Within DFT-PBEsol, scheelite gadolinium orthoarsenate is found to have an E_form of -2.42 eV per atom.